DFT results

With DFT-r2SCAN, we obtain for V_As^× in MgAu5As [P4/mmm] (supercell of 28 atoms) a mean outward relaxation of the nearest neighbours around the defect of -0.122 Å and a max. displacement of host atoms of 0.133 Å. With DFT-r2SCAN, we obtain for V_Ge^× in Ti3TaGe2Si6 [C222] (supercell of 24 atoms) a mean outward relaxation of the nearest neighbours around the defect of -0.040 Å and a max. displacement of host atoms of 0.170 Å. With DFT-r2SCAN, we obtain for V_Sn^× (site 8 of 8) in ordered Sn0.5Si0.125Ge0.375 [Pm] (supercell of 32 atoms) (remark: doubtful: a label or description may not fit the structure that was computed) a mean outward relaxation of the nearest neighbours around the defect of -0.677 Å and a max. displacement of host atoms of 2.157 Å. Calculations on a neutral Zn-on-Ag antisite (site 2 of 3) in La2Ag4ZnGa3 [P-4m2] (30-atom cell) with DFT-r2SCAN yield a mean outward relaxation of the nearest neighbours around the defect of -0.046 Å and a max. displacement of host atoms of 0.055 Å. With DFT-PBEsol, we obtain for V_Ni^× (site 3 of 3) in Mg2GdNi9 [R-3m] (supercell of 36 atoms) a mean outward relaxation of the nearest neighbours around the defect of -0.027 Å and a max. displacement of host atoms of 0.048 Å. Calculations on La_Ga^× (12-fold site) in LaAuGa5 [P4/mmm] (supercell of 28 atoms) with DFT-r2SCAN yield a mean outward relaxation of the nearest neighbours around the defect of 0.163 Å and a max. displacement of host atoms of 0.939 Å. Calculations on a neutral Ni vacancy in Ni4AuIn [F-43m] (24-atom cell) with DFT-r2SCAN (remark: doubtful) yield a mean outward relaxation of the nearest neighbours around the defect of -0.035 Å and a max. displacement of host atoms of 0.043 Å. With DFT-r2SCAN, we obtain for V_Si^× (site 4 of 7) in Si13C [Imm2] (supercell of 28 atoms) a mean outward relaxation of the nearest neighbours around the defect of -0.218 Å and a max. displacement of host atoms of 0.740 Å. With DFT-r2SCAN, we obtain for Mo_Ge^× (next to 2 Ge, 1 Mo and 5 Pd) in MoPd2Ge3 [Pmc2_1] (supercell of 24 atoms) a mean outward relaxation of the nearest neighbours around the defect of 0.016 Å and a max. displacement of host atoms of 0.189 Å. Calculations on a neutral Mg-on-Nb antisite in MgNbPd6 [P4/mmm] (32-atom cell) with DFT-r2SCAN yield a mean outward relaxation of the nearest neighbours around the defect of 0.028 Å and a max. displacement of host atoms of 0.029 Å. With r2SCAN+D3(BJ), we obtain for V_La^× in LaHBr2 [P6_3/mmc] (supercell of 32 atoms) a mean outward relaxation of the nearest neighbours around the defect of -0.700 Å and a max. displacement of host atoms of 2.760 Å. With DFT-r2SCAN, we obtain for V_Tl^× in Cs4TlBi3 [Pmm2] (supercell of 32 atoms) a mean outward relaxation of the nearest neighbours around the defect of 0.034 Å and a max. displacement of host atoms of 0.244 Å.